DFT results

monoclinic HfO₂, Cuᵢ–Sn_Hf, charge 0, spin 1/2, about C1 symmetry, nucleus: Hf with 7 O at 2.02 to 2.26 Å, 3.91 Å from the atom with the most spin
functional: PBEsol on HSE06 geometries
remark: this charge is never the stable one
spin-up minus spin-down electron count in the atom's Voronoi cell: 0.014 electrons

OH-functionalized amorphous SiO₂ (4.1 groups/nm²), reaction O-H* + SiH3(NsBu2) → O-SiH3* + HNsBu2 (first ligand exchange; NsBu2 = di-sec-butylamido), simulation cell of area 1.45 nm²
functional: HSE06-D3(BJ)//r2SCAN+rVV10
remark: one patch of a glass that a learned potential made
calculated E_gap (thin slab, incl. surface states, before reaction): 7.32 eV
slab HOMO energy vs. vacuum before reaction: -9.09 eV
slab LUMO energy relative to vacuum before the reaction step: -1.78 eV
calculated band gap of the thin slab after the reaction step (surface states included, any gas-phase product removed): 7.32 eV
slab HOMO energy vs. vacuum after reaction (any gas-phase product removed): -8.95 eV
slab LUMO energy relative to vacuum after the reaction step (any gaseous product removed): -1.63 eV